DFT results

We ran r2SCAN+U on orthorhombic NiCrO$_4$ (nickel chromate) (space group #63) (element: Li) and found that its average Li intercalation voltage is 3.00 V and its gravimetric capacity when filled with Li is 148 mAh/g.